First-principles data

Q: What does GGA-PBE give for neutral antisite Mo on the W sublattice (site 1 of 2) in MoN2W (space group P3m1) (biaxial ε∥ = -2% on (0001), 32 atoms/cell)?
A: The average outward relaxation of the first-neighbor shell around the defect is 0.011 Å and the maximum host-atom displacement is 0.013 Å.

Q: What does GGA-PBE give for neutral antisite Sb on the As sublattice in AsGa3Sb2 (space group Cm) (supercell size: 30 atoms)?
A: The average outward relaxation of the first-neighbor shell around the defect is 0.138 Å and the maximum host-atom displacement is 0.145 Å.

Q: What does r2SCAN meta-GGA give for a neutral Ti vacancy defect in hafnium titanate (space group Pmc21) (supercell size: 24 atoms)?
A: The average outward relaxation of the first-neighbor shell around the defect is 0.368 Å and the maximum host-atom displacement is 1.123 Å.

Task: estimate the GGA-PBEsol result for a neutral Ge vacancy (site 3 of 5) in SiGe5N8 (space group Cc) (28-atom cell).
Answer: average outward relaxation of the first-neighbor shell around the defect 0.088 Å and maximum host-atom displacement 0.287 Å